DFT results

Ti4BiSr2KO12 [Pmm2, #25]
functional: r2SCAN, an upper bound
depth of the polar well: 32.8 meV per atom
barrier to reversing the polarisation: 32.8 meV per atom